Computed values

- trigonal Co5Hf4LiSb4Te2Ti in P3m1: r2SCAN mean atomic volume 19.0 Å³ per atom
- cubic O12Sr4Ta3Ti in Im-3m: r2SCANh crystallographic density D_x 7.37 g/cm^3, energy relative to competing phases 51 meV/atom